Simulation summary

Task: estimate the HSE06+D3(BJ) result for Hf3ZrSe3Te5 (space group P3m1).
Answer: ΔE_f -1.2 eV per atom

Q: What does vdW-DF2 give for Nb8Fe (space group Fmmm, #69) (8 GPa)?
A: The density of states within about 0.2 eV of the Fermi energy is 0.931 states/eV per atom.

Task: estimate the DFT-r2SCAN result for Sc4CSeS2 (space group P-1, #2).
Answer: calculated VBM–CBM gap 0.0 eV

Task: estimate the DFT-PBEsol result for Sc2GaF9 (space group P-3m1, #164) (-3.6% [0001] uniaxial strain).
Answer: volume 15 Å^3/atom

Task: estimate the DFT-r2SCAN result for Au3InSn3Bi (space group Pmmm, #47).
Answer: density of states within about 0.2 eV of the Fermi energy 0.422 states/eV per atom

Task: estimate the TPSS result for NbRu2Al3 (space group P4/mmm, #123).
Answer: density of states within about 0.2 eV of the Fermi energy 0.705 states/eV per atom

Q: What does DFT-PBEsol give for Zn3STe2 (space group P3m1, #156) (remark: doubtful: the gap is so narrow that the bands may be inverted)?
A: The directional harmonic mean hole mass ⟨1/m_h*⟩⁻¹ is 0.222 m_0.

Q: What does DFT-PBEsol give for BaZnS2O8 (space group P-3)?
A: The ΔE_f is -1.9 eV per atom.

Q: What does DFT-HSE06 give for CdSbAs (space group P3m1, #156) (remark: doubtful)?
A: The average electron speed at the Fermi level is 9.726 10⁵ m/s.

Q: What does HSE03 give for MnPtPd2 (space group P4/mmm, #123)?
A: The calculated VBM–CBM gap is 0.0 eV.

Q: What does DFT-HSE06 give for Mg5HgS4Se2 (space group P3m1)?
A: The volume is 24 Å^3/atom.

Q: What does SevenNet-l3i5 (machine-learned potential) give for La2Y4Li5Cu (space group I4/mmm, #139)?
A: The lowest optical phonon frequency at Γ (imaginary shown as negative) is -38.44 cm⁻¹.